{"formula": "Ag3NbTe2Se2", "sg": "Cmm2", "xc": "r²SCAN", "ε_∞ (r2SCAN)": 6.40}
{"formula": "MoRu4Al3", "sg": "I4/mmm", "xc": "r²SCAN", "mean atomic volume [Å³ per atom]": 14}
{"formula": "Dy5Hg2Sn", "sg": "I4/mcm", "case": "(001) surface", "xc": "r²SCAN", "E_surf [J m-2]": 1.1}
{"formula": "MgTi", "sg": "P4/nmm", "xc": "r²SCAN", "ΔE_f [eV atom⁻¹]": 0.1}
{"formula": "ordered La2Ge0.125Si2.875O9", "sg": "Cm", "xc": "r²SCAN", "ΔE_f [eV atom⁻¹]": -3.3}
{"formula": "Sc5SbTe4", "sg": "I4/m", "case": "Vac(Te)[0]", "xc": "r2SCAN+rVV10", "change in net spin moment caused by a single vacancy [μB]": 0.00}
{"formula": "Sn2P2S6", "sg": "R-3", "xc": "DD-RSH-CAM", "calculated band gap energy E_g from DD-RSH-CAM [eV]": 2.22}
{"formula": "Ca11Al14O32", "sg": "C2", "xc": "HSE06", "calculated band gap [eV]": 4.9}
{"formula": "(111) LaYMg4 surface", "sg": "F-43m", "xc": "r²SCAN", "remark": "on the La side of (111), nearest to Mg", "dissociative chemisorption energy of H2 with fragments on neighbouring sites at the r²SCAN level [eV]": -1.33}
{"formula": "Zn3Cr3O8", "sg": "R-3m", "case": "(0001) surface", "xc": "r2SCAN+rVV10", "E_surf [J m-2]": 1.5}
{"formula": "Sr2MgTeO6", "sg": "C2/m", "xc": "HSE06", "calculated band gap [eV]": 4.7}
{"formula": "Pd2Te", "sg": "Pnma", "case": "element: Pd", "xc": "r2SCAN, initial state alone", "mean initial-state E_B(Pd 3d5/2) [eV]": 335.41, "largest initial-state Pd 3d5/2 core-level shift between any two sites [eV]": 0.44}